| formula | symmetry | theory | result |
|---|---|---|---|
| Ba3PtIn3 | C2/m, No. 12 | r2SCAN | 5p orbital population per In atom (occupied states) 2.6; centroid of the occupied In 5p PDOS (E_F = 0) -1.62 eV |
| NdMn4Al8 | I4/mmm, No. 139 | r2SCAN | cell volume per atom 15.9 Å3/atom |